Simulation summary

monoclinic hafnium oxide, Au_Hf center, charge -2, spin 1/2, about C1 symmetry, nucleus: Hf with 7 O at 1.99 to 2.27 Å, 3.66 Å from the atom with the most spin | DD-PBE0 on HSE06 geometries (remark: hardly checked against measurements for such a metal; the isotropic part lacks core polarization) | isotropic component of the ¹⁷⁷Hf hyperfine tensor 8.84 MHz | axial hyperfine constant b of hafnium-177 with A∥ = a + 2b 0.75 MHz